{"formula": "tetragonal NiTaRbAs2", "sg": "I-4m2, tetragonal", "xc": "hybrid DFT (HSE06)", "calculated band gap [eV]": 0.31}
{"formula": "Cs2O2", "sg": "Immm", "xc": "DD-r2SCANH with spin-orbit coupling", "calculated band gap [eV]": 4.79}
{"formula": "cubic RuTaGe", "sg": "F-43m, cubic", "xc": "DFT (r2SCAN)", "calculated band gap [eV]": 0.00}
{"formula": "orthorhombic Sn2Sr3O7", "sg": "Cmcm, orthorhombic", "xc": "hybrid DFT (HSE06)", "calculated band gap [eV]": 4.14}
{"formula": "cubic P4O10", "sg": "I-43m, cubic", "xc": "r2SCAN+D4", "calculated band gap [eV]": 6.65, "measured": "P4O10 (amorphous): optical gap 8.6 eV (UV absorption edge)"}
{"formula": "Rb2SnBr5Cl", "sg": "I4mm", "xc": "hybrid DFT (HSE06)", "calculated band gap [eV]": 2.18}
{"formula": "Y2PI", "sg": "P63/mmc", "case": "no spin", "xc": "DFT (r2SCAN)", "calculated band gap [eV]": 0.00}
{"formula": "rhombohedral CuCaKF6", "sg": "R-3m, rhombohedral", "xc": "DFT (r2SCAN)", "calculated band gap [eV]": 2.32}
{"formula": "hexagonal OsMg3H6", "sg": "P63/mmc, hexagonal", "xc": "hybrid DFT (HSE06)", "calculated band gap [eV]": 1.31}
{"formula": "SrAgP", "sg": "P63/mmc", "xc": "HSEsol", "calculated band gap [eV]": 0.30}
{"formula": "Rb2LiInI6", "sg": "Fm-3m", "xc": "r2SCAN+rVV10", "calculated band gap [eV]": 0.83}
{"formula": "tetragonal Zn2MgP2", "sg": "I41/acd, tetragonal", "xc": "HSEsol", "calculated band gap [eV]": 1.79}
{"formula": "chalcopyrite-type CuPN2", "xc": "r2SCANh", "calculated band gap [eV]": 3.00}
{"formula": "monoclinic AlBS3", "sg": "C2/c, monoclinic", "xc": "HSEsol", "calculated band gap [eV]": 1.82}
{"formula": "Sr2CoO3F", "sg": "P4/nmm", "xc": "DFT (PBE)", "calculated band gap [eV]": 0.00}
{"formula": "KNaBi2O4", "sg": "C2", "xc": "hybrid DFT (HSE06)", "calculated band gap [eV]": 2.52}